DFT results

Task: estimate the r2SCAN result for an extra Be atom in amorphous Cu50Ta50 (relaxed from the largest voids, mean over sites) (remark: a learned potential made the glass).
Answer: magnetic moment of Be (at the easiest hop's saddle) 0 μB and distance from Be to its nearest atom (at the easiest hop's saddle) 2.06 Å

Q: What does r2SCAN give for Be at an Ta site in a-Ni₅₀Ta₅₀ (site-averaged) (remark: a learned potential made the glass)?
A: The magnetic moment of Be is 0 μB and the distance from Be to its nearest atom is 2.27 Å.